Simulation summary

| crystal | symmetry | system | method | remark | result |
|---|---|---|---|---|---|
| a-InGaZnO4 at a low density of 5.53 g/cm³ | - | Ga atom (neighbours O at 1.81, 1.84 and 1.89 Å; H at 1.63 Å; nearest metal Ga at 2.99 Å; 1.63 Å from the defect) at an O vacancy holding one H (charge +1; as H on metal; the missing O was bonded to 1 In, 1 Ga and 1 Zn; nearest metals Ga at 1.7 Å, Zn at 2.0 Å, In at 2.3 Å, Ga at 2.8 Å and Ga at 3.3 Å) | HSE06 ΔSCF on r2SCAN geometries | not checked against measurements; a learned potential made the glass; includes a lasting rearrangement of the glass; without the cell's charged background, about 0.2 eV higher per unit of positive charge | ΔBE(Ga 2p) relative to the Ga mean in the defect-free film 0.92 eV |
| amorphous 2:1:1 indium-gallium-zinc oxide | - | Ga atom (with a share of the trapped electrons; neighbours O at 1.83, 1.87 and 1.91 Å; nearest metal Ga at 2.64 Å; 1.58 Å from the defect) at an O vacancy (charge 0; the missing O was bonded to 1 In and 2 Ga; nearest metals Ga at 1.6 Å, Ga at 1.6 Å, In at 2.1 Å, Zn at 3.2 Å and In at 3.2 Å) | LAK ΔSCF on r2SCAN geometries | not checked against measurements; a learned potential made the glass | ΔBE(Ga 2p) relative to the Ga mean in the defect-free film -0.22 eV |
| CuAu-I ordered InGaAs2 | P-4m2 | As on In's site, In and Ga in alternate (001) planes (the real alloy is mostly random), charge +2, atom: Ga with 4 As at 2.45 to 2.57 Å, 4.2 Å from the defect | r2SCAN ΔSCF | such values missed their lab check, which had only other elements; one k-point can split like atoms by about 0.3 eV | Ga 2p XPS chemical shift relative to the defect-free host 0.47 eV; initial-state Ga 2p binding-energy shift with respect to the pristine crystal 0.49 eV; ΔEB(Ga 2p) due to final-state effects (vs. the pristine host) -0.02 eV |
| beta-Ga2O3 | - | H interstitial paired with an O vacancy defect, charge +1, on the O site with 3 Ga at 1.84 to 1.94 Å, atom: Ga with 1 H at 1.62 Å and 3 O at 1.84 to 1.86 Å, 1.6 Å from the defect | PBEsol ΔSCF on r2SCAN geometries | such values missed their lab check, which had only other elements; the H fills the vacancy | Ga 2p binding energy shift with respect to the corresponding site in the pristine bulk 0.40 eV; Ga 2p binding energy minus its site-averaged value in the defect-free lattice 0.47 eV |
| amorphous ternary oxide containing gallium and zinc in a mole ratio of 5 to 1 | - | random atom, defect-free | HSE06 ΔSCF on r2SCAN geometries | not checked against measurements; a learned potential made the glass | Ga 2p ⟨ΔEb⟩ over 4 sites (zero at the mean Ga binding energy of the film without defects) -0.06 eV; Ga 2p core-level binding energy shift relative to the Ga average in the defect-free film (minimum over 4 sites) -0.42 eV; highest Ga 2p core-level shift among 4 sites, relative to the mean Ga 2p binding energy of the defect-free film 0.23 eV; dispersion (1 s.d.) of gallium 2p core-level shifts among 4 sites 0.27 eV; O 1s ⟨ΔEb⟩ over 16 sites (zero at the mean O binding energy of the film without defects) 0.05 eV; O 1s core-level binding energy shift relative to the O average in the defect-free film (minimum over 16 sites) -1.02 eV |
| amorphous ternary oxide containing indium and gallium in a mole ratio of 3 to 1 | - | Ga atom (neighbours O at 1.85, 1.85 and 1.89 Å; H at 1.65 Å; nearest metal In at 3.33 Å; 1.65 Å from the defect) at an O vacancy holding one H (charge -1; as H on metal; the missing O was bonded to 2 In and 1 Ga; nearest metals In at 2.0 Å, In at 2.0 Å, In at 3.4 Å, In at 3.4 Å and In at 3.5 Å) | LAK ΔSCF on r2SCAN geometries | not checked against measurements; a learned potential made the glass; metals trap two of the electrons, and in HSE06 such forms are almost never as stable as charge +1; without the cell's charged background, about 0.2 eV higher per unit of positive charge | ΔBE(Ga 2p) relative to the Ga mean in the defect-free film -0.01 eV |
| amorphous 2:3:1 indium-gallium-zinc oxide | - | Ga atom (neighbours O at 1.80, 1.85, 1.89 and 1.89 Å; nearest metal Ga at 2.91 Å; 2.92 Å from the defect) at interstitial H (charge +1; as a hydroxyl; nearest metals Ga at 2.6 Å, Zn at 2.6 Å, Ga at 2.6 Å, Ga at 2.9 Å and Ga at 3.3 Å) | LAK ΔSCF on r2SCAN geometries | not checked against measurements; a learned potential made the glass; without the cell's charged background, about 0.2 eV higher per unit of positive charge | ΔBE(Ga 2p) relative to the Ga mean in the defect-free film 0.55 eV |
| amorphous Ga-Zn oxide (Ga:Zn = 2:1) | - | Ga atom (neighbours O at 1.81, 1.84 and 1.92 Å; H at 1.57 Å; nearest metal Zn at 2.94 Å; 1.57 Å from the defect) at an O vacancy holding one H (charge -1; as H on metal; the missing O was bonded to 2 Ga and 1 Zn; nearest metals Ga at 1.4 Å, Zn at 1.5 Å, Ga at 2.1 Å, Zn at 3.1 Å and Ga at 3.3 Å) | LAK ΔSCF on r2SCAN geometries | not checked against measurements; a learned potential made the glass; metals trap two of the electrons, and in HSE06 such forms are almost never as stable as charge +1; without the cell's charged background, about 0.2 eV higher per unit of positive charge | ΔBE(Ga 2p) relative to the Ga mean in the defect-free film -0.62 eV |
| wurtzite GaN | P63mc | Ca on Ga's site, charge -1, atom: Ga with 4 N at 1.88 to 1.96 Å, 3.2 Å from the defect | PBEsol ΔSCF on r2SCAN geometries | such values missed their lab check, which had only other elements | Ga 2p XPS chemical shift relative to the defect-free host -0.49 eV |
| amorphous 2:1:3 indium-gallium-zinc oxide | - | Ga atom (neighbours O at 1.81, 1.84 and 1.87 Å; H at 1.58 Å; nearest metal Zn at 2.93 Å; 1.58 Å from the defect) at interstitial H (charge -1; as H on metal; nearest metals Ga at 1.6 Å, Ga at 2.0 Å, Zn at 2.6 Å, Zn at 3.1 Å and In at 3.3 Å) | r2SCAN ΔSCF | not checked against measurements; a learned potential made the glass; usually not the lowest form at this charge; without the cell's charged background, about 0.2 eV higher per unit of positive charge | ΔBE(Ga 2p) relative to the Ga mean in the defect-free film -0.24 eV |
| amorphous In-Ga-Zn oxide (In:Ga:Zn = 1:3:6) | - | Ga atom (neighbours O at 1.82, 1.89 and 1.90 Å; H at 1.55 Å; nearest metal Zn at 2.90 Å; 1.55 Å from the defect) at an O vacancy holding one H (charge +1; as H on metal; the missing O was bonded to 2 Ga and 1 Zn; nearest metals Ga at 1.8 Å, Zn at 2.3 Å, Ga at 2.3 Å, Zn at 3.1 Å and Ga at 3.1 Å) | LAK ΔSCF on r2SCAN geometries | not checked against measurements; a learned potential made the glass; without the cell's charged background, about 0.2 eV higher per unit of positive charge | ΔBE(Ga 2p) relative to the Ga mean in the defect-free film -0.11 eV |
| coherently strained Al0.25Ga0.75N on GaN(0001) | - | Ga atom (bonded to 4 N at 1.95 to 1.97 Å; 3.4 Å from the defect's centre; 6.1 Å into the Al0.25Ga0.75N from the interface at the N face (000-1) of GaN) at interstitial H (charge +1; 4.9 Å into the Al0.25Ga0.75N from the interface at the N face (000-1) of GaN) in a stack | r2SCAN ΔSCF on HSE06 geometries | atoms' shifts narrowly missed their lab check; one small model of the interface; the alloy is an ordered stand-in; includes this model's interface dipole | Ga 2p XPS chemical shift relative to the average binding energy inside defect-free GaN 0.46 eV |
| amorphous 1:4:1 indium-gallium-zinc oxide | - | Ga atom (neighbours O at 1.86, 1.86 and 1.88 Å; H at 1.60 Å; nearest metal Ga at 3.02 Å; 1.6 Å from the defect) at an O vacancy holding two H (charge 0; as two H on metals; the missing O was bonded to 3 Ga; nearest metals Ga at 1.8 Å, Ga at 2.0 Å, Ga at 2.4 Å, Ga at 2.8 Å and Zn at 3.2 Å) | HSE06 ΔSCF on r2SCAN geometries | not checked against measurements; a learned potential made the glass | ΔBE(Ga 2p) relative to the Ga mean in the defect-free film -0.01 eV |
| bilayer of a-HfO2 on top of a-InGaZn4O7 | - | Ga atom (bonded to 3 O at 1.83 to 1.92 Å and 1 N at 1.91 Å; bonded to the added N; 0.5 Å into the amorphous InGaZn4O7 from the interface) at an O vacancy with added NH (charge 0; 1.2 Å into the amorphous InGaZn4O7 from the interface) in a stack | r2SCAN ΔSCF on HSE06 geometries | atoms' shifts narrowly missed their lab check; one small model of the interface | Ga 2p binding energy shift with respect to the same atom without the defect -0.14 eV |
| amorphous 1:1:4 indium-gallium-zinc oxide | - | Ga atom (with a share of the trapped electrons; neighbours O at 1.88, 1.90 and 1.92 Å; nearest metal In at 2.58 Å; 1.55 Å from the defect) at an O vacancy holding one H (charge -1; as H on metal; the missing O was bonded to 1 In and 3 Zn; nearest metals Ga at 1.5 Å, In at 1.8 Å, Zn at 2.5 Å, Zn at 2.6 Å and Zn at 3.3 Å) | r2SCAN ΔSCF | not checked against measurements; a learned potential made the glass; metals trap two of the electrons, and in HSE06 such forms are almost never as stable as charge +1; without the cell's charged background, about 0.2 eV higher per unit of positive charge | ΔBE(Ga 2p) relative to the Ga mean in the defect-free film -0.28 eV |
| amorphous 4:2:3 indium-gallium-zinc oxide | - | Ga atom (with a share of the trapped electrons; neighbours O at 1.88, 1.93 and 1.94 Å; nearest metal Zn at 2.46 Å; 3.49 Å from the defect) at interstitial H (charge -1; as a hydroxyl; nearest metals In at 2.3 Å, In at 2.5 Å, Zn at 2.5 Å, In at 2.6 Å and In at 2.8 Å) | LAK ΔSCF on r2SCAN geometries | not checked against measurements; a learned potential made the glass; metals trap two of the electrons, and in HSE06 such forms are almost never as stable as charge +1; without the cell's charged background, about 0.2 eV higher per unit of positive charge | ΔBE(Ga 2p) relative to the Ga mean in the defect-free film -0.49 eV |
| amorphous In-Ga oxide (In:Ga = 1:2) | - | Ga atom (neighbours O at 1.83, 1.87 and 1.88 Å; H at 1.59 Å; nearest metal In at 2.87 Å; 1.59 Å from the defect) at an O vacancy holding one H (charge +1; as H on metal; the missing O was bonded to 1 In and 2 Ga; nearest metals Ga at 1.9 Å, Ga at 2.0 Å, In at 2.3 Å, In at 3.3 Å and Ga at 3.5 Å) | HSE06 ΔSCF on r2SCAN geometries | not checked against measurements; a learned potential made the glass; without the cell's charged background, about 0.2 eV higher per unit of positive charge | ΔBE(Ga 2p) relative to the Ga mean in the defect-free film -0.02 eV |
| amorphous ternary oxide containing gallium and zinc in a mole ratio of 1 to 1 | - | Ga atom (neighbours O at 1.77, 1.84 and 1.88 Å; H at 1.65 Å; nearest metal Zn at 2.66 Å; 1.65 Å from the defect) at an O vacancy holding two H (charge 0; as two H on metals; the missing O was bonded to 2 Ga and 2 Zn; nearest metals Ga at 1.9 Å, Zn at 2.3 Å, Zn at 2.7 Å, Zn at 3.0 Å and Ga at 3.0 Å) | r2SCAN ΔSCF | not checked against measurements; a learned potential made the glass | ΔBE(Ga 2p) relative to the Ga mean in the defect-free film -0.47 eV |
| amorphous In-Ga-Zn oxide (In:Ga:Zn = 1:2:1) | - | Ga atom (with a share of the trapped electrons; neighbours O at 1.88, 2.01 and 2.04 Å; nearest metal Ga at 2.52 Å; 1.55 Å from the defect) at an O vacancy (charge 0; the missing O was bonded to 3 Ga; nearest metals Ga at 1.5 Å, Ga at 1.7 Å, Ga at 2.6 Å, Ga at 3.4 Å and Zn at 3.4 Å) | LAK ΔSCF on r2SCAN geometries | not checked against measurements; a learned potential made the glass | ΔBE(Ga 2p) relative to the Ga mean in the defect-free film 0.03 eV |
| amorphous ternary oxide containing gallium and zinc in a mole ratio of 1 to 2 | - | Ga atom (with a share of the trapped electrons; neighbours O at 1.88, 1.89 and 1.96 Å; nearest metal Zn at 2.46 Å; 2.29 Å from the defect) at interstitial H (charge -1; as a hydroxyl; nearest metals Ga at 2.3 Å, Zn at 2.3 Å, Zn at 2.4 Å, Zn at 2.6 Å and Zn at 2.7 Å) | HSE06 ΔSCF on r2SCAN geometries | not checked against measurements; a learned potential made the glass; metals trap two of the electrons, and in HSE06 such forms are almost never as stable as charge +1; includes a lasting rearrangement of the glass; without the cell's charged background, about 0.2 eV higher per unit of positive charge | ΔBE(Ga 2p) relative to the Ga mean in the defect-free film -0.65 eV |
| amorphous 3:1:1 indium-gallium-zinc oxide | - | Ga atom (neighbours O at 1.80, 1.84, 1.88 and 1.88 Å; nearest metal Zn at 2.83 Å; 2.07 Å from the defect) at an O vacancy (charge +2; the missing O was bonded to 3 In and 1 Ga; nearest metals Ga at 2.1 Å, In at 2.5 Å, In at 2.5 Å, In at 2.7 Å and In at 3.3 Å) | r2SCAN ΔSCF | not checked against measurements; a learned potential made the glass; without the cell's charged background, about 0.2 eV higher per unit of positive charge | ΔBE(Ga 2p) relative to the Ga mean in the defect-free film 0.33 eV |
| zinc blende GaAs | - | N incorporated on the As sublattice paired with an As-on-Ga antisite defect, charge 0, atom: Ga with 1 N at 1.93 Å and 3 As at 2.46 to 2.53 Å, 1.9 Å from the defect | PBEsol ΔSCF on r2SCAN geometries | such values missed their lab check, which had only other elements; one k-point can split like atoms by about 0.3 eV | Ga 2p XPS chemical shift relative to the defect-free host -0.09 eV |
| amorphous In-Ga-Zn oxide (In:Ga:Zn = 1:3:2) | - | Ga atom (neighbours O at 1.83, 1.83, 1.92 and 2.02 Å; nearest metal Zn at 2.89 Å; 2.49 Å from the defect) at an O vacancy (charge +2; the missing O was bonded to 1 In and 3 Ga; nearest metals Ga at 2.2 Å, In at 2.3 Å, Ga at 2.5 Å, Ga at 2.6 Å and Ga at 3.0 Å) | HSE06 ΔSCF on r2SCAN geometries | not checked against measurements; a learned potential made the glass; without the cell's charged background, about 0.2 eV higher per unit of positive charge | ΔBE(Ga 2p) relative to the Ga mean in the defect-free film 0.59 eV |
| SiO2/GaN system (polar GaN orientations) | - | Ga atom (bonded to 3 N at 1.89 to 2.00 Å and 1 O at 2.01 Å; 2.2 Å from the defect's centre; 0.4 Å into the GaN from the interface at the N face (000-1) of GaN) at interstitial H (charge +1; 2.5 Å into the GaN from the interface at the N face (000-1) of GaN) in a stack | HSE06 ΔSCF | atoms' shifts narrowly missed their lab check; one small model of the interface | Ga 2p binding energy shift with respect to the same atom without the defect 1.09 eV |
| bilayer of a-Al2O3 on top of a-InGaZn4O7 | - | Ga atom (bonded to 3 O at 1.86 to 1.89 Å and 1 N at 1.88 Å; bonded to the added N; 0.4 Å into the amorphous Al2O3 from the interface) at an O vacancy with added NH (charge 0; at the interface) in a stack | r2SCAN ΔSCF on HSE06 geometries | atoms' shifts narrowly missed their lab check; one small model of the interface; includes a wider rearrangement of the stack; atoms move off their sites; includes this model's interface dipole | Ga 2p core-level shift with respect to the mean binding energy in the interior of a-InGaZn4O7 without the defect 0.21 eV |
| amorphous ternary oxide containing indium and gallium in a mole ratio of 1 to 1 | - | Ga atom (with a share of the trapped electrons; neighbours O at 1.86, 1.91 and 1.93 Å; nearest metal Ga at 2.43 Å; 2.97 Å from the defect) at interstitial H (charge -1; as a hydroxyl; nearest metals Ga at 2.4 Å, In at 2.6 Å, Ga at 2.9 Å, Ga at 3.0 Å and Ga at 3.1 Å) | LAK ΔSCF on r2SCAN geometries | not checked against measurements; a learned potential made the glass; metals trap two of the electrons, and in HSE06 such forms are almost never as stable as charge +1; includes a lasting rearrangement of the glass; without the cell's charged background, about 0.2 eV higher per unit of positive charge | ΔBE(Ga 2p) relative to the Ga mean in the defect-free film -0.35 eV |
| amorphous Al2O3 on β-Ga2O3(-201) | - | Ga atom (bonded to 1 H at 1.74 Å and 3 O at 1.79 to 1.82 Å; bonded to the added H; 0.6 Å into the β-Ga2O3 from the interface) at an O vacancy with added H (charge +1; 1.0 Å into the β-Ga2O3 from the interface) in a stack | r2SCAN ΔSCF on HSE06 geometries | atoms' shifts narrowly missed their lab check; one small model of the interface; the glass has partly ordered | Ga 2p binding energy shift with respect to the same atom without the defect 0.80 eV |
| amorphous 3:2:1 indium-gallium-zinc oxide | - | metal atom (of those within 4 Å) whose 1s level changes most at interstitial H (charge +1) | r2SCAN ΔSCF | not checked against measurements; a learned potential made the glass; without the cell's charged background, about 0.2 eV higher per unit of positive charge | mean Ga 2p core-level binding-energy shift over 4 Ga sites (relative to the Ga mean in the defect-free film) 0.13 eV; minimum Ga 2p core-level shift (CLS) across 4 Ga sites, referenced to the mean Ga binding energy in the defect-free film -0.35 eV; Ga 2p binding energy minus its mean over Ga atoms in the defect-free film, highest of 4 sites where the atom in question is Ga 0.39 eV |
| bilayer of a-SiO2 on top of a-InGaZnO4 | - | Ga atom (bonded to 3 O at 1.82 to 1.94 Å and 1 In at 2.59 Å; 1.5 Å from the defect's centre; 2.4 Å into the amorphous InGaZnO4 from the interface) at an O vacancy (charge 0; 1.3 Å into the amorphous InGaZnO4 from the interface) in a stack | PBEsol ΔSCF on HSE06 geometries | atoms' shifts narrowly missed their lab check; one small model of the interface; includes a wider rearrangement of the stack | Ga 2p binding energy shift with respect to the same atom without the defect -0.61 eV; initial-state contribution to the Ga 2p core-level shift relative to the same atom without the defect 0.00 eV; contribution of final-state screening to the gallium 2p XPS shift compared with the same atom without the defect -0.61 eV |
| amorphous ternary oxide containing gallium and zinc in a mole ratio of 1 to 5 | - | Ga atom (neighbours O at 1.82, 1.83, 1.85 and 1.94 Å; nearest metal Zn at 2.99 Å; 3.6 Å from the defect) at interstitial H (charge +1; as a hydroxyl; nearest metals Zn at 2.6 Å, Zn at 2.7 Å, Zn at 2.8 Å, Zn at 3.0 Å and Zn at 3.0 Å) | r2SCAN ΔSCF | not checked against measurements; a learned potential made the glass; includes a lasting rearrangement of the glass; without the cell's charged background, about 0.2 eV higher per unit of positive charge | ΔBE(Ga 2p) relative to the Ga mean in the defect-free film -0.18 eV |
| amorphous 5:1:3 indium-gallium-zinc oxide | - | Ga atom (neighbours O at 1.84, 1.90, 1.90, 2.03 and 2.06 Å; nearest metal In at 3.00 Å), defect-free, melt-quenched sample 3 | r2SCAN ΔSCF | not checked against measurements; a learned potential made the glass | ΔBE(Ga 2p) relative to the Ga mean in the defect-free film 0.21 eV |
| Al2O3/As-terminated In0.5Ga0.5As(001) | - | Ga atom (bonded to 1 O at 1.93 Å and 3 As at 2.43 to 2.61 Å; bonded to the added O; 2.1 Å into the In0.5Ga0.5As from the interface) at O on As's site with added H (charge +2; 3.0 Å into the In0.5Ga0.5As from the interface) in a stack | r2SCAN ΔSCF on HSE06 geometries | atoms' shifts narrowly missed their lab check; one small model of the interface; the alloy is an ordered stand-in; a final state kept from drawing electrons into an empty level | Ga 2p binding energy shift with respect to the same atom without the defect 0.62 eV |